orthorhombic SrCa3Se4 (Cmmm) (calculated at 600 K) was studied in r²SCAN+rVV10, where its median mean free path of heat carriers equals 19 nm, its median group velocity of heat-carrying phonons equals 2.4 km s⁻¹ and its median τph (heat carriers) equals 8.4 ps.